DFT results

Formula & System & Functional & Remark & Frozen-atom removal energy (to take neutral Cl far away with every atom frozen) [eV] \\
\hline
reconstructed bare monoclinic HfO$_2$(001) with O then replaced by 2 Cl at 2.8 per nm² & recoil ejection of Cl from the surface, 1.06 nm² slab at 0 K, Cl launched along the outward normal from 2.26 Å below the top atom, 3 bonds to substrate Hf & r²SCAN+rVV10 on r²SCAN geometries & not checked against measurements & 5.94 \\
clean Si(100)-p(2×2) buckled-dimer surface after addition of 10.2 Cl atoms per nm² & recoil ejection of Cl from the surface, chlorine at the very top of the slab, attached through 1 Cl–Si bond, recoiling perpendicularly outward, 0 K, 1.18 nm² cell & r²SCAN+rVV10 on r²SCAN geometries & the same calculation in r2SCAN missed its lab check on differences between elements' cohesive energies & 4.43 \\